With PBE, we obtain for Gd₂Bi (P6₃/mmc, No. 194) a net spin moment of 5.13 Bohr magnetons per atom.
With r2SCAN+U, we obtain for ZnMnO₂ (P3m1, No. 156) a calculated direct gap E_g^dir of 0.79 eV.
Experimentally, B2O3 (hexagonal, P3121) has a formation enthalpy of -1272 kJ/mol. With r2SCAN, we obtain for B2O3 (C2) a formation energy per atom of -2.52 eV/atom.
Calculations on K4CdAs2 (R-3m) with r2SCAN yield a formation energy per atom of -0.55 eV/atom.
Calculations on LiPt₂O₄ (C2/c, No. 15) with r2SCAN yield a net spin moment of 0.14 Bohr magnetons per atom.
With PBE, we obtain for GdMg₉ (R3̄m, No. 166) a volume per atom of 24.1 Å3/atom.
With r2SCAN+rVV10, we obtain for TlInO₂ (R3̄m, No. 166) a theoretical density of 9.57 g/cc, an energy relative to the most stable decomposition products of 53 meV/atom and an energy of cohesion of 4.07 eV/atom.
With r2SCAN+U, we obtain for FeGaO₂(OH)₂ (Fdd2, No. 43) a calculated band gap E_g of 2.63 eV.
Calculations on NaLiGeS₃ (P2₁, No. 4) with r2SCAN+rVV10 yield a net spin moment of 0.00 Bohr magnetons per atom.
With r2SCAN, we obtain for LiBe(SO₄)F (P2₁, No. 4) a volume per atom of 11.6 Å3/atom.
Calculations on Li₂MnCl₄ (Imma, No. 74) with r2SCAN+U yield a net spin moment of 0.71 Bohr magnetons per atom.
Calculations on Tl₂F₃ (P2₁/c, No. 14) with r2SCAN+rVV10 yield a theoretical density of 7.91 g/cc and an energy of cohesion of 3.45 eV/atom.
Calculations on TlTaTe3 (P63/mmc) with r2SCAN yield a net spin moment of 0.00 Bohr magnetons per atom.
Calculations on CrMoBr₆ (Fdd2, No. 43) with r2SCAN+rVV10 yield a net spin moment of 0.00 Bohr magnetons per atom.
Calculations on Cs₃Sc₂Sb₃ (C2/m, No. 12) with r2SCAN yield an energy relative to the most stable decomposition products of 61 meV/atom.
Calculations on MnBe₂ (Fd3̄m, No. 227) with PBE yield a highest magnetic moment on any atom of 1.35 μ_B, a magnetization of 0.00 T, a modulus of the electron spin polarization P(E_F) of 0.0 % and an energy change from FM to the most stable non-FM ordering of -1 meV per magnetic atom.
With PBE, we obtain for terbium chromate(V) (I4₁/amd, No. 141) a shear modulus G of 45.1 GPa and a Young's modulus (Y) of 121 GPa.
With r2SCAN+rVV10, we obtain for AgYSe₂ (P3̄m1, No. 164) a volume per atom of 23.7 Å3/atom.
Calculations on Li4Ni3F12 (R-3) with r2SCAN yield a calculated direct gap E_g^dir of 0.12 eV.
Calculations on LiAuO₂ (C2/m, No. 12) with r2SCAN yield a theoretical density of 7.95 g/cc, an energy relative to the most stable decomposition products of 456 meV/atom, an energy of cohesion of 3.24 eV/atom and a DOS at the Fermi level of 0.24 per eV per atom.
Calculations on Rb₂LiRhBr₆ (Pnnm, No. 58) with HSE06 yield a calculated direct gap E_g^dir of 2.95 eV.
With r2SCAN, we obtain for Na₄Mg(C₂)(CN₂)₂ (I4mm, No. 107) a theoretical density of 2.33 g/cc, an energy relative to the most stable decomposition products of 91 meV/atom and an energy of cohesion of 4.68 eV/atom.
Calculations on Ir₃Ge₇ (Im3̄m, No. 229) with r2SCAN yield a net spin moment of 0.00 Bohr magnetons per atom.
With r2SCAN, we obtain for lithium metaplumbate (C2/m, No. 12) a formation energy per atom of -1.57 eV/atom.
Calculations on cesium monosilicide (C2/c, No. 15) with r2SCAN+rVV10 yield a theoretical density of 3.49 g/cc and an energy of cohesion of 2.98 eV/atom.
Calculations on Rb₂VCl₄F (P4/mmm, No. 123) with r2SCAN+U yield a highest magnetic moment on any atom of 1.56 μ_B, a magnetization of 0.00 T and an energy change from FM to the most stable non-FM ordering of -7 meV per magnetic atom.
Calculations on Bi₂TcO₅ (C2/m, No. 12) with HSE06 yield a highest magnetic moment on any atom of 1.41 μ_B and a magnetization of 0.00 T.
When MgCl2 (hexagonal, R-3m) is measured, the density is 2.33 g/cm³. With vdW-DF-cx, we obtain for MgCl2 (Fm-3m) a theoretical density of 2.51 g/cc and an energy relative to the most stable decomposition products of 300 meV/atom.
With r2SCAN, we obtain for thallium(I) orthophosphate (P6₃, No. 173) a net spin moment of 0.00 Bohr magnetons per atom.
Calculations on MnTaO3F (Pc) with r2SCAN+U yield a formation energy per atom of -2.97 eV/atom.
Calculations on TaIrB₄ (Pmma, No. 51) with r2SCAN yield a formation energy per atom of -0.36 eV/atom.
Calculations on Th₂Pd₂In (P4/mbm, No. 127) with r2SCAN yield a bulk modulus (K) of 107 GPa, a shear modulus G of 34 GPa and a Young's modulus (Y) of 91 GPa.